DFT results

r2SCAN+rVV10 gives the ligand transfer F* + Zn(CH3)2 → CH3* + ZnF(CH3), which hands CH3 to a top Hf atom (originally bonded to 6 F) on (100) surface of HfF4 (in-plane supercell area: 1.52 nm2) (remark: the saddle covers only part of the step; the saddle may be that of another motion) an interatomic C-Hf distance in the activated complex (bond made by the reaction) of 2.41 Å, an interatomic Zn-F distance in the activated complex (bond made by the reaction) of 2.11 Å, a zinc-carbon distance in the transition-state geometry, for the bond that breaks of 2.08 Å, a fluorine-hafnium distance in the transition-state geometry, for the bond that breaks of 1.96 Å and a lower limit of the imaginary vibrational frequency at the transition state of 26 cm-1.